At the DFT (PBE) level, SrFePt (space group Imma) (remark: doubtful: it includes the strain energy of another functional's geometry) shows an energy of formation of -0.25 eV/atom. At the DFT (r2SCAN) level, Li (space group Im-3m) shows a density of states within about 0.2 eV of the Fermi level of 0.437 states/eV per atom and a mean Fermi velocity of 9.330 10⁵ m/s.